With r²SCAN, we obtain for an O atom (bonded to 3 In and 1 Ga; 3.93 Å from the defect) at an O vacancy (charge 0; the missing O was bonded to 3 In; nearest metals In at 1.7 Å, In at 2.0 Å, In at 2.2 Å, In at 3.2 Å and In at 3.3 Å) in amorphous In-Ga oxide (In:Ga = 2:1) (remark: such values missed their lab check; a learned potential made the glass) a ¹⁷O C_Q of -3.19 MHz and an EFG asymmetry parameter η of 0.65.

With r²SCAN, we obtain for an O atom (bonded to 1 Ga and 3 Zn at 1.90 to 2.03 Å) in gallium zinc oxide (amorphous, 1 Ga per 1 Zn) (no defects, quench #3) (remark: such values missed their lab check; a learned potential made the glass) a ¹⁷O C_Q of 2.98 MHz and an EFG asymmetry parameter η of 0.32.

Calculations on an O atom (bonded to 3 Ga; 2.79 Å from the defect) at an O vacancy (charge +2; the missing O was bonded to 3 Ga; nearest metals Ga at 1.8 Å, Ga at 2.0 Å, Ga at 2.4 Å, Ga at 3.2 Å and Ga at 3.2 Å) in amorphous Ga-Zn oxide (Ga:Zn = 5:1) with r²SCAN (remark: such values missed their lab check; a learned potential made the glass) yield a ¹⁷O C_Q of 6.49 MHz and an EFG asymmetry parameter η of 0.12.

Calculations on an O atom (bonded to 3 Ga at 1.85 to 1.95 Å) (the 3rd highest in coupling of 3 such) in amorphous-phase Ga2O3 (no defects, quench #6) with HSE06 on r2SCAN geometries (remark: such values missed their lab check; a learned potential made the glass) yield a ¹⁷O C_Q of 2.42 MHz.

Calculations on an O atom (bonded to 3 In and 1 Zn; 3.75 Å from the defect) at an O vacancy (charge +2; the missing O was bonded to 2 In and 2 Zn; nearest metals Zn at 2.1 Å, In at 2.3 Å, In at 2.3 Å, Zn at 2.4 Å and Zn at 3.5 Å) in amorphous InGaZnO_x (In/Ga/Zn molar ratio 2/1/3) with LAK on r2SCAN geometries (remark: such values missed their lab check; a learned potential made the glass) yield a ¹⁷O C_Q of -2.29 MHz.

Calculations on an O atom (bonded to 2 In, 1 Ga and 1 Zn at 1.82 to 2.33 Å) in amorphous InGaZnO_x (In/Ga/Zn molar ratio 3/2/1) (no defects, quench #6) with r²SCAN (remark: such values missed their lab check; a learned potential made the glass; the sign means little, as η is near 1) yield a ¹⁷O C_Q of 2.30 MHz and an EFG asymmetry parameter η of 0.90.

With r²SCAN, we obtain for an O atom (bonded to 3 In; to 4 In without the defect; 3.09 Å from the defect) at an O vacancy holding two H (charge 0; as two H on metals; the missing O was bonded to 1 In, 2 Ga and 1 Zn; nearest metals Ga at 1.7 Å, Zn at 1.8 Å, In at 2.2 Å, Ga at 3.1 Å and In at 3.7 Å) in amorphous In-Ga-Zn oxide (In:Ga:Zn = 2:1:1) (remark: such values missed their lab check; a learned potential made the glass) a ¹⁷O C_Q of 3.68 MHz and an EFG asymmetry parameter η of 0.49.

Calculations on an O atom (bonded to 2 In and 2 Ga; 3.34 Å from the defect) at an O vacancy holding one H (charge +1; as H on metal; the missing O was bonded to 3 Ga; nearest metals Ga at 1.7 Å, Ga at 2.1 Å, Ga at 2.2 Å, Ga at 3.4 Å and Ga at 3.6 Å) in indium gallium oxide (amorphous, 1 In per 5 Ga) with HSE06 on r2SCAN geometries (remark: such values missed their lab check; a learned potential made the glass; the structure isn't a minimum in HSE06) yield a ¹⁷O C_Q of -2.48 MHz.

With LAK on r2SCAN geometries, we obtain for an O atom (bonded to 1 In, 1 Ga and 1 Zn; 3.71 Å from the defect) at an O vacancy with one H 2.3 Å away (charge +1; as H on metal; the missing O was bonded to 1 In, 1 Ga and 1 Zn; the metals nearest to the vacant site are In at 2.1 Å, Zn at 2.4 Å, Ga at 3.3 Å, In at 3.5 Å and Zn at 3.7 Å) in amorphous InGaZnO4 of low density (5.24 g/cm³) (remark: such values missed their lab check; a learned potential made the glass; includes a lasting rearrangement of the glass) a ¹⁷O C_Q of 5.20 MHz.

With HSE06 on r2SCAN geometries, we obtain for an O atom (bonded to 1 Ga and 2 Zn at 1.82 to 1.91 Å) in amorphous Ga-Zn oxide (Ga:Zn = 1:5) (defect-free, quenched sample 5) (remark: such values missed their lab check; a learned potential made the glass) a ¹⁷O C_Q of 5.25 MHz.

Calculations on an O atom (bonded to 4 In; 2.85 Å from the defect) at an O vacancy (charge 0; the missing O was bonded to 4 In; nearest metals In at 1.5 Å, In at 2.2 Å, In at 2.2 Å, In at 2.5 Å and In at 3.7 Å) in indium gallium oxide (amorphous, 3 In per 1 Ga) with HSE06 on r2SCAN geometries (remark: such values missed their lab check; a learned potential made the glass) yield a ¹⁷O C_Q of -1.95 MHz.

With r²SCAN, we obtain for an O atom (bonded to 2 Ga and 1 Zn at 1.82 to 1.95 Å) in amorphous InGaZnO_x (In/Ga/Zn molar ratio 1/4/1) (no defects, quench #4) (remark: such values missed their lab check; a learned potential made the glass) a ¹⁷O C_Q of 4.71 MHz and an EFG asymmetry parameter η of 0.40.

Calculations on an O atom (bonded to 3 In and 1 Ga; 3.25 Å from the defect) at an O vacancy holding one H (charge +1; as H on metal; the missing O was bonded to 2 In and 2 Ga; nearest metals Ga at 2.1 Å, In at 2.2 Å, Ga at 2.4 Å, In at 2.9 Å and In at 3.4 Å) in indium gallium oxide (amorphous, 1 In per 1 Ga) with HSE06 on r2SCAN geometries (remark: such values missed their lab check; a learned potential made the glass; the structure isn't a minimum in HSE06) yield a ¹⁷O C_Q of 2.83 MHz.

With HSE06 on r2SCAN geometries, we obtain for an O atom (bonded to 4 Zn at 1.92 to 2.06 Å) in amorphous InGaZnO_x (In/Ga/Zn molar ratio 1/1/2) (no defects, quench #8) (remark: such values missed their lab check; a learned potential made the glass) a ¹⁷O C_Q of -2.50 MHz.

With r²SCAN, we obtain for an O atom (bonded to 3 In; to 4 In without the defect; 2.56 Å from the defect) at an O vacancy holding one H (charge +1; as H on metal; the missing O was bonded to 4 In; nearest metals In at 2.0 Å, In at 2.1 Å, In at 2.2 Å, In at 2.9 Å and In at 3.5 Å) in amorphous-phase In2O3 (remark: such values missed their lab check; a learned potential made the glass) a ¹⁷O C_Q of 4.44 MHz and an EFG asymmetry parameter η of 0.44.

Calculations on an O atom (bonded to 3 Ga; 3.28 Å from the defect) at an O vacancy (charge +2; the missing O was bonded to 2 Ga and 1 Zn; nearest metals Zn at 2.2 Å, Ga at 2.9 Å, Ga at 3.4 Å, Ga at 3.4 Å and Zn at 3.4 Å) in amorphous Ga-Zn oxide (Ga:Zn = 2:1) with LAK on r2SCAN geometries (remark: such values missed their lab check; a learned potential made the glass; includes a lasting rearrangement of the glass) yield a ¹⁷O C_Q of 5.88 MHz.